compound & space group & method & remark & top optical phonon [cm-1] \\
\hline
monoclinic BaMo₂P₃O₁₂ & Cc, monoclinic & r2SCAN+U & without LO-TO splitting & 1213 \\